{"formula": "KFeO6Cl", "sg": "P312", "xc": "r2SCAN meta-GGA", "formation energy [eV per atom]": -0.51}
{"formula": "orthorhombic Hf1 N4 Nb3", "sg": "Pmm2, orthorhombic", "xc": "rSCAN", "remark": "doubtful: it includes the strain energy of another functional's geometry", "formation energy [eV per atom]": -1.51}
{"formula": "orthorhombic Ag3 Bi1", "sg": "Pmmn, orthorhombic", "xc": "HSE06 hybrid DFT", "formation energy [eV per atom]": 0.02}
{"formula": "rhombohedral Li1 Nb1 S3", "sg": "R3c, rhombohedral", "xc": "MS-B86bl", "formation energy [eV per atom]": -0.86}
{"formula": "monoclinic Pb1 Si5 Sn2", "sg": "Cm, monoclinic", "xc": "r2SCAN meta-GGA", "formation energy [eV per atom]": 0.19}
{"formula": "orthorhombic O4 Pt1 Sr2", "sg": "Cmmm, orthorhombic", "xc": "DFT (PBEsol)", "formation energy [eV per atom]": -1.96}
{"formula": "Ca2AgAs", "sg": "Fm-3m", "xc": "RPA@r2SCAN", "formation energy [eV per atom]": -0.72}
{"formula": "tetragonal C1 Hf2 N1", "sg": "P4/nmm, tetragonal", "xc": "SevenNet-0 (machine-learned potential)", "formation energy [eV per atom]": -1.43}
{"formula": "tetragonal Cd1 Hg3 Te4", "sg": "P-4m2, tetragonal", "xc": "PBEsol+D3(BJ)", "formation energy [eV per atom]": -0.11}
{"formula": "LiPr2O3H", "sg": "Immm", "xc": "MACE-MPA-0 (machine-learned potential)", "formation energy [eV per atom]": -2.58}
{"formula": "monoclinic Nb1 Pt1 Se8 Sn2", "sg": "P2/m, monoclinic", "xc": "r2SCAN+D3(BJ)", "formation energy [eV per atom]": -0.50}
{"formula": "tetragonal Al1 B1 Te4 Zn1", "sg": "I-4, tetragonal", "xc": "HSE06 hybrid DFT", "formation energy [eV per atom]": -0.27}
{"formula": "tetragonal Bi2 Sn1 Zn1", "sg": "I-42d, tetragonal", "xc": "r2SCAN+SOC", "formation energy [eV per atom]": 0.06}
{"formula": "WTiRh6", "sg": "P-6m2", "xc": "r2SCAN+SOC", "formation energy [eV per atom]": -0.48}
{"formula": "Sc4InAlN6", "sg": "C2/m", "xc": "AM05", "remark": "doubtful: it includes the strain energy of another functional's geometry", "formation energy [eV per atom]": -1.61}
{"formula": "cubic Ba1 Mg1 Na2", "sg": "Fm-3m, cubic", "xc": "PET-OMat-S (machine-learned potential)", "formation energy [eV per atom]": 0.06}
{"formula": "Ti2Sn2PtS10", "sg": "P-3m1", "xc": "r2SCAN+rVV10", "formation energy [eV per atom]": -0.96}
{"formula": "monoclinic Bi4 Cl4 O1 S1 Se2", "sg": "Cm, monoclinic", "xc": "HSE06+D3(BJ)", "formation energy [eV per atom]": -0.79}
{"formula": "trigonal Cu3 Ir4 Pb2", "sg": "P-3m1, trigonal", "xc": "HSE06 hybrid DFT", "formation energy [eV per atom]": 0.32}
{"formula": "hexagonal Mg1 Y1 Zn1", "sg": "P-62m, hexagonal", "xc": "r2SCAN-L", "formation energy [eV per atom]": -0.11}
{"formula": "TaRuAgCu", "sg": "Pmmm", "xc": "r2SCAN meta-GGA", "formation energy [eV per atom]": 0.13}
{"formula": "triclinic Al3 Ga5 O20 Si4", "sg": "P1, triclinic", "xc": "mBEEF", "remark": "doubtful: it includes the strain energy of another functional's geometry", "formation energy [eV per atom]": -2.75}
{"formula": "orthorhombic bismuth selenochloride", "sg": "Pmmn, orthorhombic", "xc": "DFT-LDA", "formation energy [eV per atom]": -0.68}
{"formula": "hexagonal Cd1 O2 Zn1", "sg": "P6_3/mmc, hexagonal", "xc": "DFT (PBEsol)", "formation energy [eV per atom]": -1.03}